Computed values

AuCuCa₂N (P4/mmm)
functional: LDA
volume per atom: 17 Å^3/atom

Al₃Au₂IrTi₂Hf (Amm2)
functional: PBEsol
density of states within about 0.2 eV of the Fermi energy: 0.643 states/eV per atom
Voigt–Reuss–Hill shear modulus: 63.55 GPa
Hill Young's modulus E_H: 167.7 GPa
ν_VRH: 0.320
polycrystalline P-wave velocity: 4.795 km/s
polycrystalline transverse sound velocity: 2.470 km/s

Cr3S2 (I4/mmm)
functional: rVV10
formation enthalpy: -0.2 eV atom⁻¹

MoHf₃CN₃ (Pm3̄m)
functional: HSE06
calculated E_gap: 0.0 eV

SnCa₂F₈ (C2/m)
functional: MS-B86bl
electron effective mass: 0.85 m0

LuOH (R3̄m)
functional: PBEsol
formation enthalpy: -2.3 eV atom⁻¹

Mg₃NSb (Pm3̄m), keeping the Mg₃NBi lattice
functional: r2SCAN
average nearest-neighbor distance: 2.380 Å
⟨d⟩ from the Sb site to its 12 NNs: 3.108 Å

NiTa₃ (Pm3̄n)
functional: PBEsol+DMFT
largest long-lived d-shell local moment in the paramagnetic state: 0.065 μ_B
highest instantaneous on-site magnetic moment of the d electrons: 1.092 μ_B
quasiparticle mass enhancement: 1.074